Simulation summary

According to r2SCAN meta-GGA, F_i in low-density a-InGaZnO$_{4}$ (ρ = 4.75 g/cm³) (charge -1, as a fluoride ion, with F bonded to Zn at 2.00 Å, Zn at 2.07 Å) (remark: a learned potential made the glass) has a highest defect-mode frequency in the harmonic, fixed-host approximation of 356 cm-1 and an AIM charge q(F) of that atom of -0.81 e.